DFT results

Crystal; Space group; Case; Method; Remark; Result
monoclinic zirconium dioxide; P2_1/c, #14; silicon replacing zirconium neighboring chlorine replacing oxygen, charge 0, spin 1/2, on the O site with 3 Zr at a mean 2.09 Å, about C1 symmetry, nucleus: Zr with 6 O at 2.11 to 2.30 Å and 1 Cl at 2.54 Å, with the most spin; HSE06; "hardly checked against measurements for such a metal; this charge is never the stable one; much of the isotropic part may be the PAW potential's error; the isotropic part is numerically unsure by about 3 MHz; the orbital term is left out, and may be large; the isotropic part lacks core polarization"; isotropic ⁹¹Zr hyperfine coupling a 51.8 MHz
Ta3N5 with an amorphous structure; -; reaction Ta-N + H2 → Ta-H + H-N of one molecule with one Ta-N bond, lowest found in a search over such bonds; PBE0-D3(BJ) on r2SCAN+rVV10 geometries; "the same calculation in r2SCAN+rVV10 missed its lab check on reaction energies; a learned potential made the glass; the search is unsure in glasses with a metal; the attacked bond doesn't fully break"; reaction energy (from the free gas and the empty glass, negative if favourable) -0.61 eV
cubic diamond (carbon); -; zinc interstitial, in the growth that favours it most, with chemical potentials relative to the elements of 0 eV for Zn; r2SCAN with HSE06 band edges; "a lower state may be missing; not checked against measurements"; "formation energy with Fermi level at valence band top (charge +1) 17.50 eV; formation energy with Fermi level at valence band top (charge 0) 18.54 eV; formation energy with Fermi level at valence band top (charge -2) 26.36 eV; formation energy with Fermi level in mid gap 18.54 eV"
gas-phase formation of AlHF2 and CH4 from AlH(CH3)F and HF by protonolysis; -; -; PW6B95-D3(BJ)//ωB97X-D3(BJ); the same calculation in ωB97M-V missed its lab check on activation energies; activation enthalpy at 298 K (from separated reactants, singlet path) -23.8 kJ/mol
a-Al2O3 with 7.2 F atoms/nm²; -; etch step *AlF2 + HF(g) → *AlF2-F + H (on 1 O) (HF splitting its H-F bond), at a site with one Al that starts bonded to F at 1.65, F at 1.72, O at 1.79 and O at 1.82 Å, 1.11 nm² cell; rev-vdW-DF2//r2SCAN+rVV10; "not checked against measurements; one patch of a glass that a learned potential made; one site of one small amorphous model; the surface is metastable, as it has a lower form"; "adsorption energy before reaction (negative if bound) -0.92 eV; reaction energy (from the separated reactants to the product) -0.91 eV"
orthorhombic Hf0.5Zr0.5O2 capacitor with W(001) electrodes and 6.0 excess oxygen atoms per nm²; -; "O atom (bonded to 1 W at 2.03 Å and 2 Zr at 2.12 to 2.15 Å; 3.1 Å from the defect's centre; 2.2 Å into the orthorhombic Hf0.5Zr0.5O2 from the electrode's outer plane that the polarization points towards) at N on O's site (in the electrode's outer plane that the polarization points towards) in a stack"; PBEsol ΔSCF on r2SCAN geometries; "atoms' shifts narrowly missed their lab check; one small model of the interface; the stack has a lower, rebuilt form; includes a wider rearrangement of the stack; atoms move off their sites; the oxide's binding energies are probably too high"; core-level O 1s binding energy (from the Fermi level, calibrated to one measured line) 530.80 eV
atomic H adsorbed on Si-terminated Mo3Si(110) precovered with 5.9 O per nm²; -; 1.35 nm² cell; rev-vdW-DF2; -; "net Bader charge on the adsorbate -0.59 e; work function change on adsorption 0.01 eV; highest harmonic wavenumber of the adsorbate 2015 cm-1"
(2×1)-reconstructed Si(100) surface with each dimer atom capped by one F; -; "N atom (bonded to 2 C and Zr; one of 3 alike) of intact adsorbed Zr(NMe2)4, coverage 0.85 per nm²"; r2SCAN+rVV10; at best metastable, as a reacted form is lower; "bond length N-C 1.45 Å; bond length N-Zr 2.07 Å; height above the adsorbate-free surface's top heavy atom 3.4 Å"
tungstenite (tungsten disulfide); P6_3/mmc, #194; vacant tungsten site neighboring tantalum replacing tungsten, 2H polytype, at the measured lattice, charge -1, atom: W with 6 S at 2.40 to 2.41 Å, 3.2 Å from the defect; r²SCAN; -; "Bader charge of W (ground state) 1.33 e; change in the Bader charge of W (from the perfect crystal) -0.03 e"
gas-phase reaction HfCp2Cl2 + Si(OH)(NH2)3 → Hf(OSi(NH2)3)CpCl2 + CpH; -; "second reactant: a molecular model of a silanol on nitride; surface modeled: silicon nitride"; PW6B95-D3(BJ)//ωB97X-D3(BJ); "not checked against measurements; the new group bends back onto the metal, which a surface may not allow"; reaction enthalpy at 298 K -26.0 kJ/mol
reaction Ti(CH3)2Cp2* → Ti(CH3)Cp2* + CH3* on Si/Ti-terminated Ti5Si3(0001); -; -; r2SCAN+rVV10//rev-vdW-DF2; "the same calculation in rev-vdW-DF2 missed its lab check; run without spin, with rev-vdW-DF2's change with spin added; the program warned about an electronic state"; "activation barrier from the adsorbed reactant 0.90 eV; energy of the transition state relative to the gas-phase reactant -1.02 eV"
Sc-doped tetragonal (P42/nmc) HfO2 with Sc on 6.25% of cation sites and compensating vacancies on 1.56% of O sites; -; clamped to the polar phase's (111) plane at +2% biaxial strain, in its own lowest orientation, one quasi-random Hf30Sc2O63 cell; LDA; "the same calculation in r2SCAN+rVV10 missed its lab check; the tetragonal cell is distorted, and is tetragonal only on average"; energy relative to the polar Pca21 film 20.4 meV per formula unit
α-cristobalite SiO2(101) with 4.9 single silanols per nm²; -; "band of the C-C stretch of CH2 bonded to two C (mixed with the bend of CH bonded to two C and Ir; rock of CH2 bonded to two C; the 3rd highest in wavenumber of 4 such; one mode per cell) at the reacting site after the step O-H* + Ir(EtCp)(cod) → O-Ir(cod)* + EtCpH (cod = 1,5-cyclooctadiene), 1.6 nm² cell"; PBEsol; "such values missed their lab check in r2SCAN+rVV10; another conformer than in r2SCAN+rVV10; the product may have lower forms"; harmonic wavenumber 871 cm-1
In–P bond cleavage in In(OH)2(H2O)-PH2 (a cluster model of InP) by OH⁻ in aqueous solution; -; 2 further explicit waters, etchant at 1 mol/L, hydrolysis; B3LYP-D4/C-PCM; "this method missed its lab check; the metal has fewer neighbors than in many solids, so may react far more easily than its film; the metal may hold too few waters; ωB97M-V's barriers on metals are below measured ones"; Gibbs energy rise at 25 °C (between the two points that set ωB97M-V's barrier) 130.1 kJ/mol
a-InZnO (In:Zn = 1:5); -; O atom (bonded to 1 In and 3 Zn at 1.84 to 2.16 Å), defect-free, quenched sample 3; r²SCAN; "such values missed their lab check; a learned potential made the glass"; "quadrupole coupling C_Q of ¹⁷O 1.28 MHz; field-gradient asymmetry η 0.04"
inward diffusion of Cl at the Si-terminated tetragonal WSi2(112) surface; -; 1.2 Cl atoms/nm², from its most stable site on the surface to that 2.15 to 4.3 Å deep; r2SCAN+rVV10 + harmonic transition-state theory on rescaled rev-vdW-DF2 geometries and vibrations; "not checked against measurements; rough, as the saddle is mainly a motion of other atoms; the saddle leads to a state with a displaced host atom"; "log10 of the rate constant in s⁻¹ (200 °C) -102.7; log10 of the rate constant in s⁻¹ (300 °C) -82.7; log10 of the rate constant in s⁻¹ (400 °C) -68.7"
iPrOH adsorbed on bare β-Si3N4(0001); -; coverage 0.67 per nm², intact; r2SCAN+rVV10; "the surface is metastable, as it has a lower form; at best metastable, as a reacted form is lower in r2SCAN+rVV10"; "deformation energy of the surface 0.12 eV; deformation energy of the adsorbate 0.13 eV; interaction energy of the deformed adsorbate and surface -1.07 eV; nonlocal dispersion term of the adsorption energy -0.30 eV"
SiC; F-43m; O on C's site at the C core of the Lomer edge dislocation, Burgers vector 1/2⟨110⟩, line along ⟨110⟩, glide plane (001), core structure: 5/7 ring, one defect per 12.3 Å of line; HSE06 on r2SCAN geometries; "the same calculation in r2SCAN missed its lab check in Si; may be much too strong, as the cell's other dislocations add to the shear; the crystal between the cell's cores is strongly sheared"; "binding energy to the dislocation (positive if they attract, charge +2) 1.22 eV; binding energy to the dislocation (positive if they attract, charge +1) 1.53 eV; binding energy to the dislocation (positive if they attract, charge 0) 1.80 eV"
boron nitride; F-43m, #216; chromium replacing boron, charge -1, spin 2, about Cs symmetry, nucleus: Cr with 4 N at 1.84 to 1.87 Å, part of the defect and with the most spin; HSE06; not checked against measurements; "quadrupole coupling eQVzz/h of ⁵³Cr -55.3 MHz; field-gradient asymmetry η 0.23"
an O vacancy with added 2 H near the interface of Si4O5N2 on Si(001); -; 1.5 Å into the amorphous Si4O5N2 from interface 1; HISS; "one site in one model; one charge is only metastable; the passivant doesn't stay bonded at the defect; the same calculation in HSE06 missed its lab check"; transition level above valence band of Si (+2/0) -0.16 eV
tungsten carbide; P-6m2, #187; vacancy-mediated beryllium diffusion, on C's site, paired with a vacancy of C; PBEsol on r2SCAN geometries; the same calculation in r2SCAN missed its lab check; activation energy of diffusion at a fixed vacancy concentration 2.63 eV
a-InGaO (In:Ga = 1:2); -; "Ga atom (neighbours O at 1.83, 1.91 and 2.02 Å; H at 1.55 Å; nearest metal Ga at 2.92 Å; 1.55 Å from the defect) at an O vacancy holding two H (charge 0; as two H on metals; the missing O was bonded to 3 Ga; nearest metals Ga at 1.9 Å, Ga at 2.3 Å, Ga at 2.7 Å, Ga at 3.0 Å and Ga at 3.3 Å)"; LAK ΔSCF on r2SCAN geometries; "not checked against measurements; a learned potential made the glass; includes a lasting rearrangement of the glass"; core-level Ga 2p binding-energy shift (relative to its element's mean in the defect-free film) -0.21 eV
an extra Rh atom in amorphous silicon oxycarbide with 9% C and no H; -; charge +2, mean over cells' lowest sites; r²SCAN; the glass is a bond-switching model; "Bader charge of Rh 0.70 e; net spin moment 1.7 μB"
hafnium disulfide; P-3m1, #164; 1T polytype, in shear on (0001) along [2-1-10], other stresses relaxed; r2SCAN+rVV10; the indices depend on the axes' setting, which may be turned 180° about c from the usual one; "true shear stress (at 9.5% shear strain) 0.51 GPa; true shear stress (at 10.5% shear strain) 0.49 GPa; true shear stress (at 14% shear strain) 0.34 GPa"
SnO2 with an amorphous structure; -; one Ar atom, at one cell's bottleneck, in a ring of 5 Sn and 5 O atoms, centred 1.59 Å from the nearest atom of the undisturbed glass, closest contact Ar to O 2.43 Å; transition-state theory on r2SCAN+rVV10; "not checked against measurements; a learned potential made the glass; bonds of the glass change; a lower path may be missing; uncertain by an order of magnitude or more; a real film may be far more permeable"; "log10 of the permeability in mol/(m s Pa) (that cell's, dilute gas, 25 °C) -100.7; log10 of the permeability in mol/(m s Pa) (that cell's, dilute gas, 200 °C) -68.8; log10 of the permeability in mol/(m s Pa) (that cell's, dilute gas, 400 °C) -52.6"
α-phase Ga2O3 (space group R-3c) with 6.25% of the Ga atoms replaced by Hf (2.6×10²¹ cm⁻³); -; periodic array of neutral dopants, at the undoped r2SCAN lattice, no spin-orbit coupling; LAK on r2SCAN geometries; not checked against measurements; "shift of the valence band edge on doping (aligned at the host's cores) -0.133 eV; spectral weight kept by the valence band edge 93 %; share of the valence band edge on Hf 0.3 %; shift of the conduction band edge on doping (aligned at the host's cores) 0.102 eV; spectral weight kept by the conduction band edge 96 %; share of the conduction band edge on Hf 1.3 %"
ordered Hf0.5Zr0.5O2; Pc, #7; lanthanum replacing zirconium neighboring aluminum replacing zirconium, polar orthorhombic phase, Hf and Zr in alternate (001) planes, charge -2; r²SCAN; such values missed their lab check; "initial-state O 1s binding-energy shift from the perfect crystal (one atom 3.4 Å from the defect's centre) -0.47 eV; initial-state O 1s binding-energy shift from the perfect crystal (one atom 3.5 Å from the defect's centre, the lower in value of 2 sorts there) -1.06 eV; initial-state O 1s binding-energy shift from the perfect crystal (one atom 3.5 Å from the defect's centre, the higher in value of 2 sorts there) -0.31 eV; initial-state O 1s binding-energy shift from the perfect crystal (one atom 3.8 Å from the defect's centre) -0.19 eV; initial-state O 1s binding-energy shift from the perfect crystal (one atom 4.0 Å from the defect's centre, the lower in value of 2 sorts there) -0.58 eV; initial-state O 1s binding-energy shift from the perfect crystal (one atom 4.0 Å from the defect's centre, the higher in value of 2 sorts there) -0.49 eV"
diamond-cubic germanium; Fd-3m, #227; substitutional iodine dopant, charge +1, no free-carrier scattering, 1e20 defects/cm³; HSE06 (partly with r2SCAN force constants) + T-matrix and Boltzmann transport; "the same calculation in r2SCAN missed its lab check on dopants that give free carriers; rough, as its electronic state depends on the k-points; the force constants are rough"; "mean phonon-defect scattering rate from the mass change alone (0.5 THz) 0.0060 ns⁻¹; mean phonon-defect scattering rate from the mass change alone (1 THz) 0.12 ns⁻¹; mean phonon-defect scattering rate from the mass change alone (1.5 THz) 1.1 ns⁻¹; mean phonon-defect scattering rate from the mass change alone (2 THz) 12 ns⁻¹; mean phonon-defect scattering rate from the mass change alone (3 THz) 10 ns⁻¹; mean phonon-defect scattering rate from the mass change alone (4 THz) 4.2 ns⁻¹"
polar orthorhombic (Pca21) Hf0.5Zr0.5O2; -; (101) film at -3% biaxial strain, one quasi-random Hf16Zr16O64 cell, uniform polarization reversal through the tetragonal structure; PBEsol; not checked against measurements; spontaneous polarization (half the charge switched along c) 60.6 μC/cm²
Pt(111)/wz-AlN(0001)/Pt(111) heterostructure under short-circuit conditions; -; 8 cation planes thick, fcc Pt strained to fit the film, abrupt single-domain model, with 2/3 N added for each outermost cation at its top interface, polarized away from the top interface; r2SCAN+rVV10; not checked against measurements; mean out-of-plane polar cation-anion offset in the bulk 0.59 Å
antipolar orthorhombic (Pbca) Hf0.5Zr0.5O2 with Al on 6.25% of the cation sites, Ti on 3.12% of the cation sites and compensating vacancies on 1.56% of the O sites; -; stress-free, one quasi-random Zr15Hf14Al2TiO63 cell; r2SCAN+rVV10; not checked against measurements; energy relative to the polar Pca21 phase -3.2 meV per formula unit
Ru(0001)-p(2×2)-O (θ = 1/4, hcp sites); -; Zn atom (bonded to 2 C, and to Ru of the surface) of intact adsorbed ZnEt2, coverage 0.57 per nm²; RPBE ΔSCF on r2SCAN+rVV10 geometries; "its lab check passed, but had no case like this; its calibration, in a metal, may not carry over; at best metastable, as a reacted form is lower"; core-level Zn 2p3/2 binding energy (from the Fermi level, calibrated to one measured line) 1021.31 eV